First-principles data

ωB97M-V/C-PCM//B3LYP-D4 with no outer waters and a literature proton hydration energy predicts that the aqueous equilibrium [Ta(O2)(OH)3(H2O)2] ⇌ [Ta(O2)(OH)4(H2O)]⁻ + H⁺ (ligand, in any protonation state: peroxide) (remark: the same calculation in ωB97M-V/SMD missed its lab check) has an acid dissociation constant (pKa) at 25 °C of 4.5.
ωB97M-V/SMD//B3LYP-D4 with 12 explicit outer waters plus a DLPNO-CCSD(T) correction found without them predicts that the aqueous equilibrium N2H6²⁺ ⇌ N2H5⁺ + H⁺ (ligand, in any protonation state: hydrazine) (remark: the method's mean absolute error on like measurements is 1.0 log units) has an acid dissociation constant (pKa) at 25 °C of -1.0.